Computed values

When the gas-phase reaction Hf(CH3)2Cp2 + C6H5OH → Hf(OC6H5)(CH3)2Cp + CpH (second reactant: a molecular model of a phenolic hydroxyl; surface modeled: an oxidised carbon mask, or a resist) is calculated with r²SCAN-D4//ωB97X-D3(BJ) (remark: not checked against measurements), the reaction enthalpy at 298 K is -0.3 kJ/mol.